Computed values

formula	symmetry	case	method	remark	result	expt.
BaHfSi3O9	P-6c2	Si-site vacancy	r2SCAN with HSE06 band edges	-	(+2/+1) defect level above the top of the valence band 1.18 eV; (+2/+1) defect level below the bottom of the conduction band 5.30 eV; (+1/0) defect level above the top of the valence band 1.48 eV; donor ionization energy (+1/0) 5.00 eV; acceptor ionization energy (0/−1) 2.63 eV; (0/−1) defect level below the bottom of the conduction band 3.85 eV	-
ordered Ba0.5Ca0.5CO3	P21/m	La substituting for Ca	r2SCAN with HSE06 band edges	further charges may be stable	unpaired-electron count n_unp at a net charge of +1 0.00; unpaired-electron count n_unp at a net charge of -1 0.00; unpaired-electron count n_unp at a net charge of -2 1; unpaired-electron count n_unp at a net charge of -3 0.00	-
RhGeTe	Pbca	F substituting for Te, optimal growth conditions for forming the defect	r2SCAN with HSE06 band edges	further charges may be stable	defect formation energy E^f for a mid-gap Fermi level 1.70 eV	-
dicobalt boride (Co2B)	I4/mcm	neutral Co-site vacancy, μ_Co at the Co-rich limit	r2SCAN	-	energy of formation with atoms fixed at their unrelaxed positions 1.99 eV; Δμ_tot -2 Bohr magnetons	-
La2Pd2O5	P42/m	O self-interstitial, optimal growth conditions for forming the defect	r2SCAN with HSE06 band edges	further charges may be stable	defect formation energy E^f for a mid-gap Fermi level 1.67 eV	-
ordered Sr0.75Ca0.25HBr	P4mm	-	r2SCAN+rVV10	-	volume 20.6 Å³ per atom	-
Sb4Se3S3	Pmc21	(010) surface, ending in S over Sb, S, Se and Sb	r2SCAN+rVV10	-	surface energy per unit area 0.41 J/m2	-
ordered Hf0.5Zr0.5O2	Pc	F substituting for O adjacent to Sr substituting for Hf, modeled as an ordered alloy	PBE0	the host may rearrange around F_O–Sr_Hf(+1)	Eb for (F_O–Sr_Hf)^{•} formed from F_O^{•} + Sr_Hf^{×} (positive = bound) 0.51 eV	-
ordered CuInTe1.5S0.5	C2	H interstitial defect, optimal growth conditions for forming the defect	r2SCAN+rVV10 with HSE06 band edges	-	formation energy at the VBM for charge state +1 1.23 eV; formation energy at the VBM for charge state -1 2.49 eV	-
Zn2MnTa2O8(010)	C2/c	2 O termination above Zn2MnO2 (out of Zn2MnTa2O2), 2 Ta (out of Zn2MnTa2O2) and 4 O, from the bulk band edges	r2SCAN+U	-	ionisation energy 5.64 eV	-
Al7BN8	Cm	Cr substituting for Al, Wyckoff position 4b at (0.34, 0.24, 0.17), most favourable chemical potential limit for the defect	r2SCAN with HSE06 band edges	-	formation energy at the VBM for charge state -3 14.82 eV	-
α-AlF3	R-3c	self-trapped hole	r2SCAN	-	polaron self-trapping energy 1.62 eV; trap level above the valence band edge 4.06 eV; energy cost of the lattice distortion 2.44 eV; barrier height for site-to-site hopping 0.11 eV	-
B2 MnZn	Pm-3m	neutral Zn vacancy, Zn-rich	r2SCAN	-	energy of formation with atoms fixed at their unrelaxed positions 1.33 eV; Δμ_tot 0.0 Bohr magnetons	-
Si2BP	I-42d	(101) surface, ending in P over Si, from the bulk band edges	HSE06	-	electron affinity 4.83 eV	-
trigonal Se	P3121	(10-10) surface, ending in Se over Se and Se, from the bulk band edges	HSE06	-	electron affinity 3.91 eV	Se (hexagonal, P3121): electron affinity = 4.73 eV
CoPtF6(0001)	R-3	half a plane of Co termination above 3 F, from the bulk band edges	r2SCAN+U	-	ionisation energy 9.38 eV	-
cobalt triphosphide skutterudite	-	single Co ↔ P site swap, charge: 0	r2SCAN	-	defect formation energy E_form of a closely spaced antisite pair 4.88 eV	-
Ca4IrGa(11-1)	C2/c	Ca termination above Ca and Ir	r2SCAN	-	mean in-plane tensile surface stress -0.4 N/m	-
Cu0.35Ag0.65InTe2	I-42d	random alloy	HSE06	-	computed electronic band gap Eg with SOC included 0.81 eV; computed Eg bowing factor 0.05 eV	-
Pb0.062Ge0.938Se	Pnma	randomly substituted solid solution	r2SCAN+rVV10	-	volume 24.1 Å³ per atom	-
Fe2Co3Ni2(100)	C2/m	Fe termination above Co	r2SCAN	-	mean in-plane tensile surface stress 1.7 N/m	-
alpha-quartz SiO2	P3221	P on Si's site next to P on Si's site	PBE0	-	Eb for (P_Si–P_Si)^{••} formed from P_Si^{•} + P_Si^{•} (positive = bound) -1.32 eV	-
iridium diphosphide (IrP2)	P21/c	(100) slab, P termination above Ir, from the bulk band edges	r2SCAN	-	ionisation energy 5.42 eV	-
CePt2B(0001)	P6222	half a plane of B termination above CePt2	r2SCAN	-	E_vac − EF 3.57 eV	-